First-principles data

Q: What does SG4 give for KCuS (space group P-6m2)?
A: The electron effective mass m* is 0.14 m₀.

Task: estimate the r2SCAN result for YBiOS2 (space group Ima2).
Answer: electron effective mass m* 0.26 m₀

Task: estimate the PBEsol+D3(BJ) result for CsSnSbBr6 (space group P312).
Answer: electron effective mass m* 0.65 m₀

Task: estimate the EV93 result for SrCa2Bi2 (space group P-3m1) (remark: doubtful).
Answer: electron effective mass m* 0.14 m₀

Q: What does PBEsol give for La3NOSe2 (space group C2/m)?
A: The electron effective mass m* is 0.70 m₀.

Q: What does rVV10 give for HgAlSBr (space group P3m1)?
A: The electron effective mass m* is 0.25 m₀.

Q: What does MS0 give for In3P2As (space group Imm2)?
A: The electron effective mass m* is 0.05 m₀.

Task: estimate the LMBJ result for Hf2SnGeO8 (space group Cmm2).
Answer: electron effective mass m* 0.56 m₀

Task: estimate the PBEsol result for CdZn4SeTe4 (space group R3m).
Answer: electron effective mass m* 0.07 m₀

Task: estimate the PBEsol result for Na4H4TeS3 (space group Cm).
Answer: electron effective mass m* 0.22 m₀

Q: What does HISS give for TlZrS2Cl (space group P21/m) (remark: doubtful)?
A: The electron effective mass m* is 0.91 m₀.

Task: estimate the HSE06 result for Cd2Hg2Se3S (space group C2).
Answer: electron effective mass m* 0.07 m₀